Calculated properties

Task: estimate the PW91 result for the (11-20) surface of Al2GaP2As (space group P3m1) (7.8 Å film).
Answer: ionization energy 5.5 eV

Task: estimate the DFT (LDA) result for a sheet of BiSbN2F2 (space group C2/c) (1 layer).
Answer: ionization energy 6.8 eV